Simulation summary

* Cs<sub>3</sub>SF (Pm-3m, #221): HSE formation enthalpy -1.6 eV/atom
* Ba<sub>4</sub>Nb<sub>2</sub>O<sub>9</sub> (P6<sub>3</sub>/m, #176): r²SCAN formation enthalpy -3.2 eV/atom
* Ba<sub>4</sub>HfSn<sub>2</sub>RuO<sub>12</sub> (R-3m, #166): GGA-PBEsol formation enthalpy -2.5 eV/atom
* Hg3ZnSTeSe2 (Amm2): GGA-PBEsol formation enthalpy -0.2 eV/atom
* InB4N2As3 (R3m): GGA-PBEsol formation enthalpy 0.1 eV/atom
* V<sub>3</sub>NP (I4/mcm, #140): GGA-PBEsol formation enthalpy -1.0 eV/atom
* Y<sub>4</sub>BiTe<sub>3</sub> (P2/c, #13): LDA (remark: doubtful: it includes the strain energy of another functional's geometry) formation enthalpy -1.3 eV/atom
* Ge<sub>6</sub>HfSe<sub>8</sub> (R-3, #148): rev-vdW-DF2 formation enthalpy -0.4 eV/atom
* V<sub>3</sub>Ge (Cmcm, #63): optB88-vdW (remark: doubtful: it includes the strain energy of another functional's geometry) formation enthalpy -0.2 eV/atom; vs experimental value: V3Ge (cubic, Pm-3n): formation enthalpy = -141.2 kJ/mol (298 K)
* Bi<sub>2</sub>TeSe<sub>2</sub> (C2/m, #12): vdW-DF2 (remark: doubtful: it includes the strain energy of another functional's geometry) formation enthalpy -0.3 eV/atom; vs experimental value: Bi2TeSe2 (R-3m): formation enthalpy = -128 kJ/mol
* CaMg<sub>2</sub>Hf<sub>9</sub>P<sub>3</sub> (P-3m1, #164): LDA (remark: doubtful: it includes the strain energy of another functional's geometry) formation enthalpy -0.2 eV/atom
* VGe2 (I4/mmm): OFR2 formation enthalpy -0.1 eV/atom
* ScZrP<sub>2</sub> (R-3m, #166): LDA formation enthalpy -1.6 eV/atom
* VIr<sub>5</sub> (Cmmm, #65): RPA@r2SCAN (remark: doubtful: it includes the strain energy of another functional's geometry) formation enthalpy -0.3 eV/atom
* 2H-NbS2 (P63/mmc), started as trigonal prismatic (2H): LDA formation enthalpy -1.2 eV/atom; vs experimental value: NbS2 (phase not stated): formation enthalpy = -356 kJ/mol (298.15 K)
* Ni<sub>9</sub>ZnSb<sub>2</sub> (I4/mmm, #139), I4/mmm chemical order, 67% hetero-pairs: r2SCAN+rVV10 (remark: doubtful: it includes the strain energy of another functional's geometry) formation enthalpy -0.1 eV/atom